DFT results

hcp Co, substitutional iridium dopant (IrCo) / DFT (PBEsol) / solute local moment 0.4 Bohr magnetons / change in total magnetic moment due to the defect -1.4 Bohr magnetons